First-principles data

compound, space group, case, theory, e²qQ/h for ⁶⁹Ga [MHz], ∫(ρ↑ − ρ↓) dV over the atom's Voronoi cell [electrons]
β-gallium(III) oxide, C2/m, "complex of a zinc atom occupying a gallium lattice site and a zinc atom occupying a gallium lattice site, charge -1, spin 1/2, on the Ga site with 4 O at a mean 1.84 Å and the Ga site with 4 O at a mean 1.84 Å, about Cs symmetry, nucleus: Ga with 4 O at 1.83 to 1.86 Å, 3.28 Å from the atom with the most spin, mean of 2 alike", r2SCAN on HSE06 geometries, 14.5, -0.002